Simulation summary

EuAgP (P6$_{3}$/mmc, hexagonal), neutral Eu monovacancy (V$_{Eu}$), 24-atom cell, from the pure elements | SevenNet-0 (machine-learned potential) | E$_{form}$: 2.78 eV